Simulation summary

Task: estimate the HSE06+SOC result for hole carriers in orthorhombic ThSe2 (thorium diselenide) in No. 62.
Answer: Seebeck coefficient α for a doping density of 1e+18/cm³ at 600 K 564 uV/K, Seebeck coefficient α for a doping density of 1e+19/cm³ at 600 K 371 uV/K, Seebeck coefficient α for a doping density of 1e+20/cm³ at 600 K 207 uV/K and Seebeck coefficient α for a doping density of 1e+21/cm³ at 600 K 83 uV/K

Task: estimate the HSE06+SOC result for CB electrons in hexagonal Y-Mg-In compound YMgIn in No. 189.
Answer: Seebeck coefficient α for a doping density of 1e+18/cm³ at 600 K -19 uV/K, Seebeck coefficient α for a doping density of 1e+19/cm³ at 600 K -19 uV/K, Seebeck coefficient α for a doping density of 1e+20/cm³ at 600 K -21 uV/K and Seebeck coefficient α for a doping density of 1e+21/cm³ at 600 K -31 uV/K

Q: What does r2SCAN+SOC give for CB electrons in orthorhombic Sb2O3 (antimony trioxide) in No. 56?
A: The Seebeck coefficient α for a doping density of 1e+18/cm³ at 600 K is -574 uV/K, the Seebeck coefficient α for a doping density of 1e+19/cm³ at 600 K is -376 uV/K, the Seebeck coefficient α for a doping density of 1e+20/cm³ at 600 K is -190 uV/K and the Seebeck coefficient α for a doping density of 1e+21/cm³ at 600 K is -66 uV/K.

Task: estimate the r2SCAN+SOC result for electrons in RhAs3 in Im-3 (remark: The undoped crystal's own electrons and holes change the coefficient by 10 μV/K or more up to 10²⁰ per cm³ at 300 K, up to 10²⁰ at 600 K and up to 10²⁰ at 900 K, and the second set's often at heavier doping and lower temperature too. Those values, of which some even have their sign reversed, hang on the gap, and on giving electrons and holes the same relaxation time. r2SCAN can close a real gap. HSE06 gives these bands a gap of 0.04 eV).
Answer: Seebeck coefficient α for a doping density of 1e+18/cm³ at 600 K 28 uV/K, Seebeck coefficient α for a doping density of 1e+19/cm³ at 600 K -2 uV/K, Seebeck coefficient α for a doping density of 1e+20/cm³ at 600 K -190 uV/K and Seebeck coefficient α for a doping density of 1e+21/cm³ at 600 K -126 uV/K

Q: What does r2SCAN+SOC give for CB electrons in orthorhombic ordered Mg0.5Hg0.5Se in No. 31?
A: The Seebeck coefficient α for a doping density of 1e+18/cm³ at 600 K is -326 uV/K, the Seebeck coefficient α for a doping density of 1e+19/cm³ at 600 K is -150 uV/K and the Seebeck coefficient α for a doping density of 1e+20/cm³ at 600 K is -49 uV/K.

Q: What does r2SCAN+SOC give for hole carriers in rhombohedral bismuth magnesium telluride (Bi2MgTe4) in No. 166 (remark: The undoped crystal's own electrons and holes change the coefficient by 10 μV/K or more up to 10¹⁸ per cm³ at 300 K, up to 10¹⁹ at 600 K and up to 10²⁰ at 900 K, and the second set's often at heavier doping and lower temperature too. Those values, of which some even have their sign reversed, hang on the gap, and on giving electrons and holes the same relaxation time. r2SCAN usually makes a gap too narrow. HSE06 gives these bands a gap of 0.16 eV)?
A: The Seebeck coefficient α for a doping density of 1e+18/cm³ at 600 K is -58 uV/K, the Seebeck coefficient α for a doping density of 1e+19/cm³ at 600 K is 134 uV/K, the Seebeck coefficient α for a doping density of 1e+20/cm³ at 600 K is 140 uV/K and the Seebeck coefficient α for a doping density of 1e+21/cm³ at 600 K is 95 uV/K.

Task: estimate the HSE06+SOC result for hole carriers in cubic ordered AlSb0.125As0.875 in No. 216.
Answer: Seebeck coefficient α for a doping density of 1e+18/cm³ at 600 K 572 uV/K, Seebeck coefficient α for a doping density of 1e+19/cm³ at 600 K 376 uV/K, Seebeck coefficient α for a doping density of 1e+20/cm³ at 600 K 194 uV/K and Seebeck coefficient α for a doping density of 1e+21/cm³ at 600 K 75 uV/K

Task: estimate the HSE06+SOC result for CB electrons in orthorhombic copper platinum rhodium sulfide (CuPtRhS4) in No. 74.
Answer: Seebeck coefficient α for a doping density of 1e+18/cm³ at 600 K -626 uV/K, Seebeck coefficient α for a doping density of 1e+19/cm³ at 600 K -429 uV/K, Seebeck coefficient α for a doping density of 1e+20/cm³ at 600 K -238 uV/K and Seebeck coefficient α for a doping density of 1e+21/cm³ at 600 K -89 uV/K

Task: estimate the HSE06+SOC result for holes in Cu2GeS3 in Imm2.
Answer: Seebeck coefficient α for a doping density of 1e+18/cm³ at 600 K 560 uV/K, Seebeck coefficient α for a doping density of 1e+19/cm³ at 600 K 418 uV/K, Seebeck coefficient α for a doping density of 1e+20/cm³ at 600 K 225 uV/K and Seebeck coefficient α for a doping density of 1e+21/cm³ at 600 K 71 uV/K

Q: What does r2SCAN+SOC give for electrons in KAlF4 in P4/mmm?
A: The Seebeck coefficient α for a doping density of 1e+18/cm³ at 600 K is -507 uV/K, the Seebeck coefficient α for a doping density of 1e+19/cm³ at 600 K is -311 uV/K and the Seebeck coefficient α for a doping density of 1e+20/cm³ at 600 K is -134 uV/K.

Task: estimate the r2SCAN+SOC result for hole carriers in anti-K2NiF4-type Ba4As2O (remark: The undoped crystal's own electrons and holes change the coefficient by 10 μV/K or more up to 10¹⁸ per cm³ at 900 K, and the second set's often at heavier doping and lower temperature too. Those values hang on the gap, and on giving electrons and holes the same relaxation time. r2SCAN usually makes a gap too narrow. HSE06 gives these bands a gap of 1.13 eV).
Answer: Seebeck coefficient α for a doping density of 1e+18/cm³ at 600 K 560 uV/K, Seebeck coefficient α for a doping density of 1e+19/cm³ at 600 K 366 uV/K, Seebeck coefficient α for a doping density of 1e+20/cm³ at 600 K 207 uV/K and Seebeck coefficient α for a doping density of 1e+21/cm³ at 600 K 116 uV/K

Q: What does HSE06+SOC give for holes in K3PdH5 in P4/mbm?
A: The Seebeck coefficient α for a doping density of 1e+18/cm³ at 600 K is 676 uV/K, the Seebeck coefficient α for a doping density of 1e+19/cm³ at 600 K is 478 uV/K, the Seebeck coefficient α for a doping density of 1e+20/cm³ at 600 K is 286 uV/K and the Seebeck coefficient α for a doping density of 1e+21/cm³ at 600 K is 125 uV/K.